Computed values

Q: What does transition-state theory on ωB97M-V//r²SCAN+rVV10 give for tricarbonyl(2,3-dimethylbutadiene)ruthenium adsorbed on methylated amorphous SiO2 (a model of SiOCH), with 2.8 Si-CH3 and 1.4 OH per nm² (1.45 nm² cell, gas at 10 Pa) (remark: not checked against measurements; one patch of a glass that a learned potential made; the slab may have a lower form)?
A: The log10 of the fractional coverage of physisorbed or chemisorbed intact molecules in equilibrium with the gas at 250 °C, not counting reactions is -8.6.

Task: estimate the HSE06 (partly with r²SCAN force constants) + T-matrix and Boltzmann transport result for Nb$_\text{Ga}$ in beta-gallium oxide (space group C2/m) (direction-averaged, octahedral Ga position, defect charge +2, N$_{defect}$ = 1 x 10^20 cm^-3, carrier scattering of phonons omitted) (remark: the same calculation in r2SCAN missed its lab check on dopants that give free carriers; the defect's scattering is probably a little low; probably a little high, from the phonon mesh).
Answer: lattice thermal conductivity reduction at room temperature 17 % and defect contribution to the thermal resistivity at room temperature 13 m K/kW

Q: What does r²SCAN+rVV10 give for an unsupported 6-cation-layer HfO$_{2}$ (010) slab cleaved from the monoclinic P21/c phase (26 Å² surface cell, 4 H$_{2}$O added to each of the top and bottom faces) (remark: not checked against measurements)?
A: The layer-resolved ECoN averaged over both slab faces, cation layer 1 from the surface is 6.8, the layer-resolved ECoN averaged over both slab faces, cation layer 2 from the surface is 6.8 and the layer-resolved ECoN averaged over both slab faces, cation layer 3 from the surface is 6.8.

Q: What does scalar-relativistic Hartree-Fock give for a neutral Ne atom interacting with a neutral Sc atom in vacuum (lowest electronic state found, head-on collision, vs. center-of-mass energy) (remark: not checked against measurements)?
A: The r$_{min}$(E = 1 eV) is 2.038 angstrom, the r$_{min}$(E = 3 eV) is 1.691 angstrom, the r$_{min}$(E = 10 eV) is 1.400 angstrom, the r$_{min}$(E = 30 eV) is 1.134 angstrom, the r$_{min}$(E = 100 eV) is 0.816 angstrom and the r$_{min}$(E = 300 eV) is 0.592 angstrom.

Q: What does a collision-limit estimate on PBE0-D3(BJ) give for the gas-phase reaction WI2 → WI + I (remark: not checked against measurements)?
A: The maximum possible log10 k∞ at 200 °C, k∞ in s⁻¹ is -17.9, the maximum possible log10 k∞ at 300 °C, k∞ in s⁻¹ is -12.0 and the maximum possible log10 k∞ at 400 °C, k∞ in s⁻¹ is -7.9.

Task: estimate the r²SCAN ΔSCF on HSE06 geometries result for an O atom (bonded to 1 Si at 1.63 Å and 2 Hf at 2.05 to 2.19 Å; 5.9 Å into the amorphous HfSiO4 from the interface) in a stack of HfSiO$_{4}$ film on the Si(001) substrate (remark: atoms' shifts narrowly missed their lab check; one small model of the interface).
Answer: ΔE$_{B}$(O 1s) referenced to the average line position inside the a-HfSiO$_{4}$ layer 0.47 eV

Task: estimate the DFT-HSE06 result for a vacancy of Al in wurtzite AlN (space group P63mc) (net spin 2 μB at charge -1 and 1 μB at charge -2) (remark: such values missed their lab check).
Answer: Franck–Condon shift d$_{FC}$ in charge state -1, from the geometry of charge state -2 0.67 eV, S (q = -1, from the q = -2 geometry) 10, accepting-mode phonon energy ħΩ for charge state -1, along the -1/-2 configuration coordinate 54 meV, Franck–Condon shift d$_{FC}$ in charge state -2, from the geometry of charge state -1 0.68 eV, S (q = -2, from the q = -1 geometry) 10 and accepting-mode phonon energy ħΩ for charge state -2, along the -1/-2 configuration coordinate 58 meV

Q: What does DD-r²SCAN give for W$_\text{i}$ diffusion in α-gallium nitride (path: the lowest for long-range travel within one plane, charge +3) (remark: the supercell may bias an open shell's anisotropy; not checked against measurements)?
A: The biaxial strain sensitivity of the activation energy for migration, (001) plane, tension positive is -45 meV/%, the lowest (signed) strain coefficient of the migration energy among orientations, under uniaxial tension along [100] is -73 meV/% and the upper limit over orientations of the slope of hopping barrier versus tensile strain, uniaxial loading along [100] is 49 meV/%.